Calculated properties

## the gas-phase dissociative electron attachment e⁻ + CrOBr3 → CrBr3⁻ + O
r2SCAN-D4//ωB97X-D3(BJ) results
remark: not checked against measurements
reaction threshold energy from thermochemistry at 0 K: 1.31 eV

## reaction [Bi(H2O)8]³⁺ + NH2OH ⇌ [Bi(NH2OH)(H2O)7]³⁺ + H2O in aqueous solution, ligand, in any protonation state: hydroxylamine
DLPNO-CCSD(T)/CBS//B3LYP-D4 plus ωB97M-V/SMD solvation with no outer waters results
remark: the same calculation in ωB97M-V/SMD missed its lab check; the method's mean absolute error on like measurements is 9.5 log units
lg K for complex formation at 25 °C: 4.0

## Nb4CoSi [P4/mcc], r2SCAN structure
HSE06 + Boltzmann transport with a constant relaxation time results
remark: the same calculation in r2SCAN missed its lab check on Hall coefficients for a constant mean free path; a component's sign depends on the scattering that is assumed
ordinary low-field Hall coefficient R_H for B ∥ a at 295 K (negative for electrons): 1.64 ×10⁻¹⁰ m³/C
295 K low-field ordinary Hall coefficient (B along c, electrons negative, holes positive): 4.37 ×10⁻¹⁰ m³/C
orientation-averaged normal Hall coefficient at 295 K (low field, negative for n-type conduction): 2.55 ×10⁻¹⁰ m³/C

## Pd(100) with one top-layer Pd atom replaced by Ge
rev-vdW-DF2 results
remark: this method missed its lab check on pure metals
substitutional energy of Ge at the Pd site (μ_Ge and μ_Pd from the pure solids): -2.05 eV
ΔE_seg (this site minus the equivalent site at 3.9 Å depth): -0.33 eV

## perovskite phase of NdAlO3, stress-free, space group R-3c, pseudocubic axes a ≤ b ≤ c
LDA results
remark: this method missed its lab check; functionals give different space groups
unit-cell dimension a: 3.717 angstrom
b-axis length: 3.717 angstrom
lattice parameter c: 3.717 angstrom
cell volume divided by the number of formula units: 51.36 Å^3

## hydroxylated monoclinic HfO2(-111), with 2.3 terminal OH and 2.3 bridging OH per nm², reaction O-H* + MoCl5 → O-MoCl4* + HCl (first ligand exchange), 1.31 nm² cell
RPBE//r2SCAN+rVV10 results
remark: r2SCAN+rVV10 missed its lab check on barriers; a higher saddle may lie on the way; a lower path may exist; no saddle was found; other bonds change too
activation barrier from the start of the path: 0.54 eV

## gas-phase dissociation GeCl3(NHMe) → GeCl3 + NHMe
PBE0-D3(BJ)//ωB97X-D3(BJ) results
remark: not checked against measurements
0 K bond dissociation energy: 3.15 eV

## N on O's site in amorphous In-Ga-Zn oxide (In:Ga:Zn = 2:1:3), at an O site originally bonded to Zn at 1.94 Å, Zn at 1.97 Å, In at 2.12 Å, In at 2.27 Å
HSE06 results
remark: a learned potential made the glass; not checked against measurements, and a related check on crystals missed; one site in one model
(+/-) transition level above the valence band: 1.44 eV

## Y5Al3C4 [P4/mbm], r2SCAN structure
LAK + Boltzmann transport with a constant mean free path results
remark: not checked against measurements
three-axis average of the transverse orbital MR at a field-mean free path product of 100 T nm: 1.2 %
three-axis average of the transverse orbital MR at a field-mean free path product of 1000 T nm: 34 %
orbital contribution to the longitudinal magnetoresistance at Bλ = 100 T nm, averaged over x, y and z: 0.35 %
orbital contribution to the longitudinal magnetoresistance at Bλ = 1000 T nm, averaged over x, y and z: 7.6 %

## Si27C18O45H54 model of organosilicate glass (SiCOH) with a methyl-to-silicon ratio of 2:3, reaction Si-CH3 + H2O → Si-OH + CH4 of one molecule with one Si-CH3 bond, at one 1.84 Å bond picked as typical, with the attacked Si bonded to 3 O and 1 C, and the leaving C to 3 H and 1 Si at angles of 109°, 110° and 113° to the bond, in the product
r2SCAN+rVV10 results
remark: the glass is a bond-switching model
partial charge of the attacked silicon from Bader analysis: 3.26 e
QTAIM charge of the molecule's O atom: -1.44 e

## P21/c-phase HfO2 with 3.12% of cation sites La, 3.12% of cation sites Gd and 1.56% of O sites vacant to compensate charge, stress-free, one quasi-random Hf30LaGdO63 cell
r2SCAN+rVV10 results
mean net Bader charge of La: 2.13 e
mean net Bader charge of Hf: 2.72 e
mean net Bader charge of Gd: 2.20 e
mean net Bader charge of O: -1.36 e

## Sc5Re2C7 [Cmmm], r2SCAN structure, axes c < a < b
HSE06 results
ballistic conductance per unit area across the (001) plane: 0.255 ×10¹⁵ S/m²
ballistic conductance per unit area across the (100) plane: 0.360 ×10¹⁵ S/m²
ballistic conductance per unit area across the (010) plane: 0.0849 ×10¹⁵ S/m²
ballistic conductance per unit area across the (110) plane: 0.318 ×10¹⁵ S/m²
ballistic conductance per unit area across the (101) plane: 0.289 ×10¹⁵ S/m²
ballistic conductance per unit area across the (011) plane: 0.251 ×10¹⁵ S/m²

## gas-phase reaction Al(CH3CH(CH2)CH3)2(hfac) → Al(CH3CH(CH2)CH3)(hfac)(CH3) + CH3CHCH2, hfac: hexafluoroacetylacetonate
rev-vdW-DF2//PBE0-D3(BJ) results
remark: not checked against measurements
ΔH_r(T = 298 K): 72.8 kJ/mol

## second intermediate in the aqueous cleavage of the Ge-O bond of Ge(OH)3-OGe(OH)3 (a cluster model of GeO2) by acetic acid, 3 further explicit waters, etchant at 1 mol/L, associative path; at this point: adduct
ωB97M-V/SMD//B3LYP-D4 results
Ge-O Wiberg bond order (bond to the leaving group): 0.39
charge of the central Ge in Knizia's intrinsic atomic orbital scheme: 1.73 e
leaving-oxygen IAO charge: -0.80 e

## RuAl [Pm-3m], (6 -1 1) surface, unreconstructed, vicinal to Al-ended (100), second lowest-energy edge termination in PBEsol at midway chemical potentials, whose least coordinated atom is Al with 4 neighbours, with 1 more Al atom per period than the crystal and its terraces would have
LDA on rescaled PBEsol geometries results
remark: not checked against measurements
workfunction: 3.8 eV

## amorphous phase of In-Ga-Zn-O with 2:3:1 cation stoichiometry, In atom (neighbours O at 2.09, 2.12, 2.18, 2.19 and 2.26 Å; nearest metal Ga at 3.09 Å; 4.0 Å from the defect) at an O vacancy (charge +1; the missing O was bonded to 1 In, 2 Ga and 1 Zn; nearest metals Ga at 1.8 Å, Ga at 2.3 Å, In at 2.3 Å, Zn at 2.8 Å and Ga at 3.4 Å)
r2SCAN results
remark: a learned potential made the glass; this form is never the stable one in HSE06
s-projected atomic spin population (PAW sphere): 0.002 electrons
p-electron spin moment of the atom within its PAW sphere: 0.000 electrons
atomic d spin population ρ_d within the PAW radius: 0.000 electrons